Within DFT (r2SCAN), the (001) surface of Ag2MgSnS4 (P-42m) (ending in half a plane of Ag over 2 S) is found to have a tensile surface stress averaged over directions of -0.1 N/m.

The (010) face of Bi4Ti3O12 (bismuth titanate) (Pc, No. 7) (outermost layer O, subsurface 3 O) was studied in DFT (r2SCAN), where its tensile surface stress averaged over directions equals -0.7 N/m.

Within DFT (r2SCAN), the (105) surface of Mn4CoAl5 (P4/mmm) (ending in Mn4CoAl5 over Mn4CoAl5) is found to have a tensile surface stress averaged over directions of 0.7 N/m.

the (101) D022-Ga3Ti surface (outermost layer half a layer of Ga, subsurface Ga and Ti) was studied in DFT (r2SCAN), where its tensile surface stress averaged over directions equals 1.9 N/m.

The (21-30) surface of 2H-AgGaO2 (P63/mmc) (ending in AgO2 over 2 Ga) was studied in DFT (r2SCAN), where its tensile surface stress averaged over directions equals 0.9 N/m.

the (001) PtCaSb surface (Pnma, No. 62) (outermost layer PtSb, subsurface Ca) was studied in DFT (r2SCAN), where its tensile surface stress averaged over directions equals 0.7 N/m.

Within r²SCAN+U, the (010) NiLa2O3F2 surface (Cccm, No. 66) (outermost layer half a layer of O, subsurface F) is found to have a tensile surface stress averaged over directions of 1.4 N/m.

Within DFT (r2SCAN), the (101) face of Pt2Si (diplatinum silicide) (I4/mmm, No. 139) (outermost layer Pt, subsurface Si) is found to have a tensile surface stress averaged over directions of -0.5 N/m.

The (01-12) surface of AuScO2 (R-3m) (ending in O over AuSc) was studied in DFT (r2SCAN), where its tensile surface stress averaged over directions equals 0.5 N/m.

the (10-11) Tl2Pd3S2 surface (R-3m, No. 166) (outermost layer half a layer of PdTl, subsurface S) was studied in DFT (r2SCAN), where its tensile surface stress averaged over directions equals 0.7 N/m.

Within DFT (r2SCAN), the (10-10) Al3Pd2Ca surface (P6/mmm, No. 191) (outermost layer half a layer of Al, subsurface Pd) is found to have a tensile surface stress averaged over directions of 1.0 N/m.

Within DFT (r2SCAN), the (001) surface of LaIr2Ga2 (I4/mmm) (ending in half a plane of La over Ga) is found to have a tensile surface stress averaged over directions of 0.5 N/m.